Calculated properties

Calculations on HfPtSSe<sub>3</sub> (No. 6) with LAK (remark: doubtful: it includes the strain energy of another functional's geometry) yield a formation energy of -0.9 eV per atom.

With r2SCAN-L, we obtain for Sc<sub>6</sub>In<sub>2</sub>N (No. 225) a formation energy of -0.8 eV per atom.

Calculations on NiZnAs (F-43m) with AM05 (remark: doubtful: it includes the strain energy of another functional's geometry) yield a formation energy of -0.1 eV per atom.

With TM, we obtain for Ba<sub>3</sub>SrFe<sub>2</sub>S<sub>9</sub> (No. 156) (remark: not the ground state; doubtful: it includes the strain energy of another functional's geometry) a formation energy of -1.2 eV per atom.

With DFT (r2SCAN), we obtain for Co<sub>4</sub>Ni<sub>3</sub> (No. 8) (remark: doubtful: it includes the strain energy of another functional's geometry) a formation energy of 0.0 eV per atom.

Calculations on Al2PAs (P-3m1) with PET-OMat-S (machine-learned potential) yield a formation energy of -0.3 eV per atom.

Calculations on PbZn<sub>2</sub>O<sub>3</sub> (No. 71) with RPA@r2SCAN (remark: doubtful: it includes the strain energy of another functional's geometry) yield a formation energy of -1.4 eV per atom.

With PET-OMat-S (machine-learned potential), we obtain for Nb6Ti7 (R-3m) a formation energy of 0.1 eV per atom.

Calculations on Ti<sub>2</sub>Ni (No. 140) with PET-OMat-S (machine-learned potential) yield a formation energy of -0.3 eV per atom. When Ti2Ni (Fd-3m) is measured, the formation enthalpy is -20 kcal/mol, or -0.289 eV/atom (298 K).

Calculations on Ga<sub>2</sub>AlB<sub>2</sub>As<sub>5</sub> (No. 1) with DFT (PBEsol) yield a formation energy of -0.1 eV per atom.

With BLYP, we obtain for Cs2PbF2Br2Cl2 (Fmmm) (remark: doubtful: it includes the strain energy of another functional's geometry) a formation energy of -1.8 eV per atom.

Calculations on C<sub>5</sub>H<sub>5</sub>Br<sub>3</sub>GaN (No. 14) with BEEF-vdW yield a formation energy of -0.4 eV per atom.

Calculations on ZrNb<sub>2</sub>SiC<sub>4</sub> (No. 160) with DFT (PBEsol) yield a formation energy of -0.3 eV per atom.

Calculations on VPb<sub>2</sub> (No. 180) with DFT (PBEsol) (remark: not the ground state) yield a formation energy of 0.5 eV per atom.

With PET-OMat-S (machine-learned potential), we obtain for Ba<sub>2</sub>Ag<sub>2</sub>Pd<sub>2</sub>Sb<sub>3</sub> (No. 119) a formation energy of -0.6 eV per atom.

Calculations on Nb<sub>6</sub>Cr<sub>5</sub>Ni (No. 71) with hybrid DFT (HSE06) yield a formation energy of 0.4 eV per atom.

Calculations on PdCu<sub>3</sub>Au<sub>3</sub>In<sub>5</sub> (No. 156) with hybrid DFT (HSE06) yield a formation energy of -0.1 eV per atom.

With DFT (PBEsol), we obtain for AsSeO (I4/mmm) a formation energy of -0.4 eV per atom.

Calculations on Ni<sub>2</sub>CuTi<sub>5</sub> (No. 44) with hybrid DFT (HSE06) yield a formation energy of 0.0 eV per atom.

With hybrid DFT (HSE06), we obtain for In<sub>6</sub>GaP<sub>2</sub>Sb<sub>5</sub> (No. 160) (remark: doubtful: it includes the strain energy of another functional's geometry) a formation energy of -0.2 eV per atom.

With DFT (PBEsol), we obtain for Fe<sub>3</sub>Sn (No. 223) a formation energy of 0.1 eV per atom.

With hybrid DFT (HSE06), we obtain for Co<sub>6</sub>Al<sub>5</sub>Ga<sub>3</sub> (No. 6) (Pm ordering, 75% unlike pairs) (remark: doubtful: it includes the strain energy of another functional's geometry) a formation energy of -0.2 eV per atom.

With DFT (PBEsol), we obtain for AlMoN<sub>2</sub> (No. 164) a formation energy of -0.9 eV per atom.

With MACE-MPA-0 (machine-learned potential), we obtain for ZrSi<sub>6</sub>CGe<sub>6</sub> (No. 160) a formation energy of 0.2 eV per atom.